Simulation summary

Hf2TiN [P63/mmc] was studied in r2SCAN, where its density of states within about 0.2 eV of the Fermi level equals 0.787 states/eV per atom.
Within PET-OMAD-S (machine-learned potential), NaZr$_{2}$BiTe$_{2}$ [R$\bar{3}$m] (at 1.5 gigapascals) (remark: doubtful: it relaxed to a cell whose proportions differ from the given one's by over 8%; without LO-TO splitting) is found to have a highest zone-center phonon frequency of 220 cm-1.
Within PBEsol, LuTlS$_{2}$ [R$\bar{3}$m] is found to have an elastic constant C33 of 99.87 GPa, an elastic constant C44 of 32.38 GPa, a Poisson's ratio (Hill average) of 0.255, a longitudinal speed of sound in a polycrystal of 3.529 km/s, a transverse speed of sound in a polycrystal of 2.024 km/s and an elastic Debye temperature of 232.0 K.
Within HSE06, CaGeTe$_{2}$ [P4/mmm] is found to have a formation energy of -0.88 eV/atom.
BeCdO$_{2}$ [I$\bar{4}$2d] (at 6 gigapascals) was studied in LDA, where its computed band gap equals 1.49 eV.
Within PBEsol, MgZnCd$_{2}$Se$_{4}$ [Cm] is found to have a mean electron effective mass of 0.10 m_e.
Within PBEsol, HfZrMoPt [P4mm] is found to have an elastic Debye temperature of 284.2 K.
Sr$_{3}$Ti$_{2}$HfO$_{9}$ [P$\bar{3}$m1] was studied in r2SCAN, where its volume equals 12.6 Å³/atom.